Calculated properties

| crystal | space group | method | long-wavelength index of refraction | ε_inf | refractive index at 589 nm | long-wavelength Δn | optical birefringence at 589 nm | direct-transition absorption onset at α = 1 × 10⁴ cm⁻¹ [eV] |
|---|---|---|---|---|---|---|---|---|
| LaMgH5 | Cmcm | r2SCAN shifted to the HSE06 gap | 2.42 | 5.85 | 2.60 | 0.103 | 0.131 | 2.94 |